Calculated properties

Crystal	Case	Method	Remark	Result
a free-standing (111) film of 8 cation layers cut from polar orthorhombic (Pca21) Hf0.5Zr0.5O2	polar axis c, Hf and Zr in alternate planes, with 1 × (OH⁻ added on the positive face and H⁺ added on the negative face) per 45 Å² cell	r²SCAN+rVV10	not checked against measurements	mean bond length in cation layer 1 (counted from the polarization's positive face) 2.141 Å; mean bond length in cation layer 2 (counted from the polarization's positive face) 2.139 Å; mean bond length in cation layer 3 (counted from the polarization's positive face) 2.140 Å; mean bond length in cation layer 4 (counted from the polarization's positive face) 2.139 Å; mean bond length in cation layer 5 (counted from the polarization's positive face) 2.139 Å; mean bond length in cation layer 6 (counted from the polarization's positive face) 2.139 Å
amorphous oxide of Ga and Zn in the atomic ratio 1:1	O atom (bonded to 1 Ga and 3 Zn; to 1 Ga and 2 Zn without the defect; 3.92 Å from the defect) at interstitial H (charge -1; as a hydroxyl; nearest metals Zn at 2.5 Å, Ga at 2.6 Å, Zn at 2.6 Å, Zn at 2.6 Å and Zn at 2.6 Å)	DFT-r2SCAN	such values missed their lab check; a learned potential made the glass; it may ionize in a larger cell; metals trap two of the electrons, and in HSE06 such forms are almost never as stable as charge +1; includes a lasting rearrangement of the glass	quadrupole coupling C_Q of ¹⁷O -4.29 MHz; field-gradient asymmetry η 0.31
HfO$_2$(001) (monoclinic, clean surface)	surface Hf atom (bonded to 5 O, and to Cl of the adsorbate; 0.9 Å below the adsorbate-free surface's top heavy atom; one of 2 alike) beside reacted TiCl4 (split into Cl3Ti (on Hf and O) and Cl (on Hf)), adsorption density 0.95 nm⁻²	PBEsol ΔSCF on r²SCAN+rVV10 geometries	its lab check passed, but had no case like this; the surface is metastable, as it has a lower form; its calibration, in a metal, may not carry over; other products may be lower; less sure for a transition metal in a compound	core-level Hf 4f7/2 binding energy (from the vacuum level of the adsorbate-free surface, calibrated to one measured line) 21.61 eV
bare TiN(100) surface	reaction [C2H5O]* + Mo(PhEt)2 → [C2H5O]Mo(PhEt)* + PhEt (Mo(PhEt)2 = bis(ethylbenzene)molybdenum) at a full inhibitor layer of ethanol (bound by EtOH → C2H5O* + ½ H2; 6.7 per nm²), surface cell area 1.78 nm²	optB88-vdW//r²SCAN+rVV10	not checked against measurements; from a constrained structure, not a true saddle; its electronic state is in doubt	activation barrier (from the adsorbed state) 3.57 eV
polar orthorhombic (Pca2_1) Hf$_{0.5}$Zr$_{0.5}$O$_2$, Al on 12.5% of cation sites, Ge on 6.25% of cation sites, compensating O vacancies on 3.12% of O sites	zero pressure, single Hf$_{13}$Zr$_{13}$Al$_4$Ge$_2$O$_{62}$ SQS realization, lowest switching path found with all atoms free to move independently, 32 f.u.	r²SCAN+rVV10	the polar phase is strongly distorted	volume per cation site (at the transition state) 33.28 Å³; theoretical band gap (at the transition state) 4.29 eV
gas-phase reaction Rh(C2H4)2(acac) → Rh(C2H4)(acac) + C2H4	acac: acetylacetonate	r²SCAN+rVV10//PBE0-D3(BJ)	not checked against measurements	reaction enthalpy at 298 K 194.2 kJ/mol
one Mn atom on a substrate-free 1H-TaS$_2$ single layer with an isolated S vacancy in the upper atomic plane of S	at the saddle point for penetration through the sheet	rev-vdW-DF2	-	deformation energy of the sheet 2.11 eV
a-In–Ga–Zn–O with cation ratio In:Ga:Zn = 2:1:1	O atom (bonded to 2 In and 1 Ga at 1.81 to 2.17 Å), pristine, quenched model 3	DFT-r2SCAN	such values missed their lab check; a learned potential made the glass	quadrupole coupling C_Q of ¹⁷O 4.91 MHz; field-gradient asymmetry η 0.61